Cu solute atom at the [1-10]-axis Σ3 symmetric tilt CSL boundary on the (111) plane of bcc W, one solute atom per 0.70 nm² by GGA-PBEsol (remark: the same calculation in r2SCAN missed its lab check) -> minimum segregation energy over all sites, relative to a substitutional site in bulk W (negative if bound) -1.30 eV
P at the W(001)/TiN(001) coincidence interface, substituting on the most open W site, one solute atom per 0.80 nm², matched at 8:9 surface cells, rotated by 45°, TiN strained by -0.2% and -0.2% by r²SCAN (remark: not checked against measurements; an idealized interface, with no sites tried inside the TiN) -> E_seg relative to a substitutional site in bulk W (negative if bound) -1.35 eV